Calculated properties

According to HSE06, NaClF$_2$ [R-3m, rhombohedral] has a computed band gap of 4.3 eV.

At the HSE06 level, ordered In$_{0.5}$Al$_{0.5}$S [Pnma, orthorhombic] shows a computed band gap of 1.4 eV.

At the HISS level, V$_2$WSi$_6$(001) surface [C222, orthorhombic] (12.7 Å slab) shows a computed band gap of 0.0 eV.

According to HISS, La$_4$YSn$_3$(101) surface [I4/mcm, tetragonal] (11.1 Å slab) has a computed band gap of 0.0 eV.